We ran LAK + Landauer transport on P substituting for Si at the (111) twin boundary in MnP-type NiSi (2.63 solute atoms per nm²) (remark: the same calculation in r2SCAN missed its lab check on pure metals' clean boundaries; may not be converged) and found that its specific resistance added to the clean boundary's is -0.010 fΩ m², its specific resistance is 1.61 fΩ m², its mean electron reflection probability is 49.5 % and its Landauer conductance per area is 0.3067 ×10¹⁵ S/m². When Sn at the Σ9 (221)[1-10] symmetric tilt grain boundary in fcc Rh (substituting for Rh, 1.15 solute atoms per nm²) is calculated with LAK + Landauer transport (remark: the same calculation in r2SCAN missed its lab check on pure metals' clean boundaries; may not be converged), the specific resistance added to the clean boundary's is 0.058 fΩ m², the specific resistance is 0.455 fΩ m², the mean electron reflection probability is 50.8 % and the Landauer conductance per area is 1.118 ×10¹⁵ S/m². We ran LAK + Landauer transport on ruthenium incorporated on nickel sites at the Σ9 symmetric tilt GB (plane (221), rotation axis [1-10]) in CsCl-type NiAl (1.35 solute atoms/nm²) (remark: the same calculation in r2SCAN missed its lab check on pure metals' clean boundaries; a lower structure may exist; the solute hardly binds there; the solute's site lies off the boundary plane; may not be converged) and found that its specific resistance added to the clean boundary's is -0.030 fΩ m², its specific resistance is 1.15 fΩ m², its mean electron reflection probability is 54.9 % and its Landauer conductance per area is 0.4778 ×10¹⁵ S/m². When Al in place of Si at the (131) twin boundary in C54-phase TiSi2 (2.74 solute atoms per nm², with a the shortest axis and c the longest) is calculated with PBEsol + Landauer transport (remark: the same calculation in r2SCAN missed its lab check on pure metals' clean boundaries; may not be converged), the specific resistance added to the clean boundary's is -0.36 fΩ m², the specific resistance is 1.56 fΩ m², the mean electron reflection probability is 49.3 % and the Landauer conductance per area is 0.3158 ×10¹⁵ S/m². When Co_Al at the Σ7 (321)[-111] STGB in CsCl-type RuAl (1.0 solute atoms/nm²) is calculated with r2SCAN + Landauer transport (remark: this method missed its lab check on pure metals' clean boundaries; what a magnetic solute adds depends strongly on the functional; may not be converged), the specific resistance added to the clean boundary's is -0.040 fΩ m², the specific resistance is 1.07 fΩ m², the mean electron reflection probability is 59.5 % and the Landauer conductance per area is 0.5537 ×10¹⁵ S/m². We ran r2SCAN + Landauer transport on Co at the Σ9 (114)[1-10] symmetric tilt grain boundary in fcc Ir (substituting for Ir, 0.8 solute atoms per nm²) (remark: this method missed its lab check on pure metals' clean boundaries; a lower structure may exist; what a magnetic solute adds depends strongly on the functional; the functionals differ on the solute's moment; may not be converged) and found that its specific resistance added to the clean boundary's is 0.013 fΩ m², its specific resistance is 0.563 fΩ m², its mean electron reflection probability is 53.5 % and its Landauer conductance per area is 0.9503 ×10¹⁵ S/m². We ran LAK + Landauer transport on the Ru-decorated Σ13 [-111](431) symmetrical tilt boundary in fcc copper (substituted for Cu, areal solute concentration 3.07 atoms/nm²) (remark: the same calculation in r2SCAN missed its lab check on pure metals' clean boundaries; may not be converged) and found that its specific resistance added to the clean boundary's is 0.519 fΩ m², its specific resistance is 0.665 fΩ m², its mean electron reflection probability is 43.4 % and its Landauer conductance per area is 0.6526 ×10¹⁵ S/m². When S at the (11-22)[1-100] symmetric tilt grain boundary in hcp Ru (substituting for Ru, 4.23 solute atoms per nm²) is calculated with r2SCAN + Landauer transport (remark: this method missed its lab check on pure metals' clean boundaries; may not be converged), the specific resistance added to the clean boundary's is 0.345 fΩ m², the specific resistance is 0.737 fΩ m², the mean electron reflection probability is 55.3 % and the Landauer conductance per area is 0.7499 ×10¹⁵ S/m². We ran PBEsol + Landauer transport on Ru at the Σ3 CSL twist boundary on the (110) plane of bcc Mo (substituted for Mo, areal solute concentration 2.37 atoms/nm²) (remark: the same calculation in r2SCAN missed its lab check on pure metals' clean boundaries; may not be converged) and found that its specific resistance added to the clean boundary's is 0.005 fΩ m², its specific resistance is 0.747 fΩ m², its mean electron reflection probability is 47.2 % and its Landauer conductance per area is 0.6322 ×10¹⁵ S/m². We ran PBEsol + spin-orbit coupling + Landauer transport on the bcc W Σ9 (114)[1-10] symmetrical tilt grain boundary containing Cu (substituted for W, areal solute concentration 4.69 atoms/nm²) (remark: the same calculation in r2SCAN missed its lab check on pure metals' clean boundaries; the functionals differ widely on the added resistance; may not be converged) and found that its specific resistance added to the clean boundary's is 0.25 fΩ m², its specific resistance is 1.85 fΩ m², its mean electron reflection probability is 59.9 % and its Landauer conductance per area is 0.3240 ×10¹⁵ S/m². We ran r2SCAN + Landauer transport on interstitial O at the Σ3 (112)[1-10] symmetric tilt grain boundary in L12 Al3Sc (1.22 solute atoms per nm²) (remark: this method missed its lab check on pure metals' clean boundaries; may not be converged) and found that its specific resistance added to the clean boundary's is -0.010 fΩ m², its specific resistance is 1.76 fΩ m², its mean electron reflection probability is 49.8 % and its Landauer conductance per area is 0.2821 ×10¹⁵ S/m². When the Mg-decorated Σ13 [001](510) symmetrical tilt boundary in fcc aluminum (substituted for Al, areal solute concentration 0.82 atoms/nm²) is calculated with LAK + Landauer transport (remark: the same calculation in r2SCAN missed its lab check on pure metals' clean boundaries; may not be converged), the specific resistance added to the clean boundary's is 0.007 fΩ m², the specific resistance is 0.312 fΩ m², the mean electron reflection probability is 30.8 % and the Landauer conductance per area is 0.9887 ×10¹⁵ S/m². When interstitial N at the Σ5 (310)[001] symmetric tilt grain boundary in θ-CuAl2 (2.2 solute atoms/nm²) is calculated with r2SCAN + Landauer transport (remark: this method missed its lab check on pure metals' clean boundaries; may include another fault beside the boundary; may not be converged), the specific resistance added to the clean boundary's is 0.353 fΩ m², the specific resistance is 0.855 fΩ m², the mean electron reflection probability is 44.1 % and the Landauer conductance per area is 0.5160 ×10¹⁵ S/m².